Computed values

With r2SCAN, we obtain for intermetallic TaIrAl (P-62m) a DOS near EF (about ±0.2 eV) of 0.363 states/eV per atom.
With PBEsol, we obtain for Ga5AlSb6 (C222) a calculated min. direct gap of 0.212 eV.
With HSE06, we obtain for intermetallic NbV2Au9 (P-3m1) a heat of formation of -0.03 eV/atom.
With HSE06, we obtain for SrMgO2 (strontium magnesium oxide) (P4/mmm) a CBM effective mass of 0.30 m_0.